| Formula | System | Theory | Remark | Result |
|---|---|---|---|---|
| (001) face of silicon (2×1 structure, rest of the surface covered with H) | band of the B-Cl stretch of Cl bonded to B (mixed with the Si-B stretch of B bonded to two Cl and Si; one mode per cell) at the reacting site after the step BCl3(g) → BCl2* + Cl* (at the two atoms of one dimer (bare Si and bare Si)), in-plane cell area of 2.4 nm² | PBEsol | not checked against measurements; the product may have lower forms; rough, from few k-points | IR intensity per cell summed over both in-plane directions 190 km/mol |
| H-covered Ge(001)-2×1 | band of the antisymmetric stretch of H bonded to two Ge (one mode per cell) at the reacting site after the step H* + H* → H2(g) (with both atoms from the first of two neighbouring top atoms that aren't dimerised (GeH-H and GeH-H); each site atom also has an outer H), 2.6 nm² cell | rev-vdW-DF2 | not checked against measurements; the product may have lower forms | per-cell infrared absorption intensity for light polarized normal to the surface 0.0 km/mol |
| α-cristobalite SiO2(101) with 4.9 single silanols per nm² | band of the O-H stretch of OH bonded to Si (the lower in wavenumber of 2 such; one mode per cell) at the reacting site after the step Hf-O-H* + HfCl4 → Hf-O-HfCl3* + HCl (earlier: HfCl4 binds at O-H and loses Cl as HCl, then H2O replaces the grafted group's Cl with OH, releasing HCl (three times)), 1.6 nm² cell | rev-vdW-DF2 | not checked against measurements; the product may have lower forms | per-cell infrared absorption intensity for light polarized normal to the surface 8.9 km/mol |
| hydroxylated α-Al₂O₃(0001) slab bearing 15.3 bridging OH per square nanometer of surface | band of the Mo-F stretch of F bonded to Mo (mixed with the bend of OH bonded to two Al; the higher in wavenumber of 2 such; one mode per cell) at the reacting site before the step O-H* + O-MoF5* → (O)2MoF4* + HF (earlier: MoF6 binds at O-H and loses F as HF), in-plane cell area of 1.4 nm² | PBEsol | not checked against measurements; rough, from few k-points | IR intensity per cell summed over both in-plane directions 67 km/mol |
| β-Si₃N₄(0001) surface terminated with 6.0 NH₂ and 6.0 NH per nm² | band of the bend of NH bonded to two Si (mixed with the antisymmetric Si-N stretch of NH bonded to two Si; the higher in wavenumber of 2 such; one mode per cell) at the reacting site after the step N-H* + MoF6 → N-MoF5* + HF, in-plane cell area of 1.5 nm² | PBEsol | not checked against measurements; the product may have lower forms; rough, from few k-points | IR intensity per cell summed over both in-plane directions 360 km/mol |
| AlN(0001) covered by 3/4 ML OH + 1/4 ML H₂O at Al atop sites | band of the Al-O stretch of OH bonded to Al (mixed with the motion of the slab's own bonds; 8 modes per cell), in-plane cell area of 1.0 nm² | PBEsol | not checked against measurements; the slab has an unscreened polarization field; rough, from few k-points | IR intensity per cell summed over both in-plane directions 500 km/mol |